{"formula": "O-deficient orthorhombic Pca2_1 Hf0.75Zr0.25O2 with uncompensated vacancies on 6.25% of the O sites", "case": "fully relaxed, one Hf24Zr8O60 SQS, uniform shift-across (SA) switching path through Pbcm, O passing through the cation planes", "xc": "DFT (LDA)", "remark": "the same calculation in r2SCAN+rVV10 missed its lab check; real films switch at far lower fields", "intrinsic E_c from the steepest slope of the path (forward) [MV/cm]": 13.5, "intrinsic coercive field from the maximum slope of the switching path, backward [MV/cm]": 12.4}